First-principles data

| formula | space group | system | method | result |
|---|---|---|---|---|
| Cr4 La7 O24 Ru4 Sr1 | P1 | transition: Curie | r²SCAN fit to orders | mean-field Curie temperature by the fit to orders 381 K; Curie-Weiss temperature by the fit to orders 345 K; magnon bandwidth by the fit to orders 198 meV; spin-wave stiffness by the fit to orders 479 meV Å² |
| Fe4 Ni1 Sn4 | C2/m | - | r2SCAN | energy of formation 0.2 eV per atom |
| C1 I1 Y1 | P2_1/c | - | rev-vdW-DF2 | density 5.07 g/cm³; energy above competing phases 41 meV/atom; states at Fermi level 0.22 per eV per atom |
| Ce9Cu2O20 | I41/a | - | r²SCAN+U | shear modulus 71 GPa; Young's modulus 189 GPa |
| F8 O1 V2 | C2/c | - | r²SCAN+U+rVV10 | barrier to sliding 1.47 meV/Å² |
| MgBeTe2 | Pna21 | - | G0W0@r²SCAN (with r²SCAN's spin-orbit coupling added) | computed least direct gap by G0W0 with spin-orbit coupling 3.73 eV; computed excess of the least direct gap over the band gap by G0W0 with spin-orbit coupling 0.00 eV |
| K2 Pd1 S12 Si5 | P4/nbm | - | r2SCAN | volume 27 Å³ per atom |
| Bi1 O64 Zr31 | Cm | - | r2SCAN | energy of formation -3.6 eV per atom |
| C2 Hf3(102) | Fddd | - | r2SCAN | surface energy 2.4 J/m² |
| La3 Rh1 Te3 | I4_132 | - | r²SCAN+rVV10 | net moment 0.0 μB per atom |
| Pt1 Sn1 Te1 | Pca2_1 | - | r²SCAN+rVV10 | energy of formation -0.6 eV per atom |
| Lu5 Si4 | P2_1/c | - | r2SCAN | energy of formation -0.8 eV per atom |
| As2O5 | C2/c | - | HSE06 | computed least direct gap 4.24 eV; computed band gap with spin-orbit coupling 4.01 eV |
| B6 Li1 Si1 | Imma | - | r2SCAN | volume 9 Å³ per atom |
| K4 O13 W4 | Cmcm | - | r2SCAN | net moment 0.0 μB per atom |
| Cs3 Cu1 Li2 S2 Se1 | Pmmn | - | rev-vdW-DF2 | density 4.42 g/cm³; energy above competing phases 54 meV/atom |
| Al3 Ba1 Ir4 Zr1(001) | P4/mmm | - | r2SCAN | work function 1.6 eV |
| In2 Sc3 Zr3 | R-3m | - | r2SCAN | energy of formation -0.3 eV per atom |
| normal spinel Mg2SnO4 | - | gap: HSE06 | the Bethe-Salpeter equation (on r²SCAN's bands) | binding energy of the lowest singlet exciton by the Bethe-Salpeter equation 0.357 eV; height of the first bright exciton above the lowest singlet 0.000 meV; separation of the lowest singlet from the first that isn't dark 0.000 meV; total oscillator strength of the first bright exciton 1.74 per nm³; best-polarised oscillator strength of the first bright exciton 1.7 per nm³ |
| Cs1 Cu1 Se3 Zr1 | Cmcm | - | r²SCAN, harmonic | lowest optical phonon at Γ (negative if imaginary) by r2SCAN 17 cm⁻¹; highest phonon at Γ without the LO shift by r2SCAN 230 cm⁻¹; lowest phonon among the waves that double the cell (negative if imaginary) by r2SCAN 1 cm⁻¹; most imaginary phonon (negative, or 0 if there is none) by r2SCAN 0 cm⁻¹; top of the phonon spectrum by r2SCAN 245 cm⁻¹; mean phonon frequency by r2SCAN 125 cm⁻¹ |
| Zn24Se6S17 | Pm | - | G0W0 with spin-orbit coupling | computed band gap 2.9 eV |
| Co4 Cr4 Ga1 O16 Sc3 | P2 | - | HSE06 | computed least direct gap 3.95 eV; computed band gap with spin-orbit coupling 3.92 eV |
| As1 La1 Se1 Sr3 Te2 | R3m | - | r²SCAN+rVV10 | volume 33 Å³ per atom |
| Be1 Cd3 Te4(010) | Pmn2_1 | - | r²SCAN+rVV10 | surface energy 0.4 J/m² |